Calculated properties

A Zn atom (bonded to 4 O at 1.93 to 2.03 Å) (the lower in coupling of 2 such) in a-Ga-Zn-O (cation ratio Ga:Zn = 1:5) (pristine, quenched model 3) was studied in LAK on r2SCAN geometries (remark: such values missed their lab check; a learned potential made the glass), where its quadrupole coupling C_Q of ⁶⁷Zn equals -17.8 MHz. Within LAK on r2SCAN geometries, a Zn atom (bonded to 4 O at 1.91 to 2.15 Å) in amorphous multicomponent oxide with In, Ga and Zn cations in a mole ratio of 1:4:1 (pristine, quenched model 8) (remark: such values missed their lab check; a learned potential made the glass) is found to have a quadrupole coupling C_Q of ⁶⁷Zn of 35.4 MHz. A Zn atom (bonded to 4 O; 3.37 Å from the defect) at an O vacancy (charge +2; the missing O was bonded to 4 In; nearest metals In at 2.3 Å, In at 2.4 Å, In at 2.5 Å, In at 2.8 Å and Zn at 3.4 Å) in a-In-Zn-O (cation ratio In:Zn = 2:1) was studied in LAK on r2SCAN geometries (remark: such values missed their lab check; a learned potential made the glass; the sign means little, as η is near 1), where its quadrupole coupling C_Q of ⁶⁷Zn equals 24.3 MHz. A Zn atom (bonded to 4 O; 3.50 Å from the defect) at interstitial H (charge -1; as H on metal; nearest metals In at 1.8 Å, Zn at 2.6 Å, In at 3.1 Å, Zn at 3.1 Å and Zn at 3.1 Å) in a-In-Zn-O (cation ratio In:Zn = 1:1) was studied in HSE06 on r2SCAN geometries (remark: such values missed their lab check; a learned potential made the glass; usually not the lowest form at this charge), where its quadrupole coupling C_Q of ⁶⁷Zn equals -20.2 MHz. A Zn atom (bonded to 4 O; 3.65 Å from the defect) at an O vacancy (charge 0; the missing O was bonded to 1 In and 3 Zn; nearest metals Zn at 1.5 Å, Zn at 2.0 Å, Zn at 2.4 Å, In at 2.5 Å and Zn at 3.1 Å) in a-In-Zn-O (cation ratio In:Zn = 1:5) was studied in LAK on r2SCAN geometries (remark: such values missed their lab check; a learned potential made the glass), where its quadrupole coupling C_Q of ⁶⁷Zn equals -8.7 MHz. Within HSE06 on r2SCAN geometries, a Zn atom (bonded to 4 O; 3.52 Å from the defect) at an O vacancy with one H 4.0 Å away (charge -1; as H on metal; the missing O was bonded to 4 In; the metals nearest to the vacant site are In at 1.7 Å, In at 1.9 Å, In at 2.0 Å, Zn at 3.7 Å and Ga at 3.8 Å) in amorphous multicomponent oxide with In, Ga and Zn cations in a mole ratio of 4:1:1 (remark: such values missed their lab check; a learned potential made the glass; metals trap two of the electrons, and in HSE06 such forms are almost never as stable as charge +1; the sign means little, as η is near 1) is found to have a quadrupole coupling C_Q of ⁶⁷Zn of -13.8 MHz. Within r²SCAN, a Zn atom (bonded to 4 O; 2.61 Å from the defect) at interstitial H (charge -1; as a hydroxyl; nearest metals Zn at 2.3 Å, Zn at 2.5 Å, Zn at 2.6 Å, Zn at 2.6 Å and Ga at 2.8 Å) in a-Ga-Zn-O (cation ratio Ga:Zn = 1:1) (remark: such values missed their lab check; a learned potential made the glass; metals trap two of the electrons; the sign means little, as η is near 1) is found to have a quadrupole coupling C_Q of ⁶⁷Zn of 26.8 MHz and a field-gradient asymmetry η of 0.92. A Zn atom (neighbours O at 1.98, 2.04, 2.05 and 2.07 Å; nearest metal Ga at 2.86 Å; 2.27 Å from the defect) at an O vacancy (charge +2; the missing O was bonded to 1 In, 1 Ga and 2 Zn; nearest metals Zn at 2.1 Å, Zn at 2.3 Å, In at 2.4 Å, Ga at 2.4 Å and Zn at 3.3 Å) in amorphous multicomponent oxide with In, Ga and Zn cations in a mole ratio of 2:1:3 was studied in LAK on r2SCAN geometries (remark: such values missed their lab check; a learned potential made the glass), where its quadrupole coupling C_Q of ⁶⁷Zn equals 48.2 MHz and its field-gradient asymmetry η equals 0.14.